At the r2SCAN molecular dynamics level, the recoil ejection of OH from the surface of aminated monoclinic HfO2(001), with 3.8 bridging NH2 and 3.8 bridging OH per nm² (kick along the outward normal to the group OH as a whole, which has 2 O-Hf bonds to the surface and whose O lies 1.69 Å below the highest atom, 1.06 nm² cell at 0 K, one trajectory after a recoil of 8.422 eV) shows a magnetic moment within the OH's atomic spheres (at 51.53 fs) of 0.33 μB, a magnetic moment within the OH's atomic spheres (at 63.35 fs) of 0.36 μB and a magnetic moment within the OH's atomic spheres (at 75.2 fs) of 0.38 μB.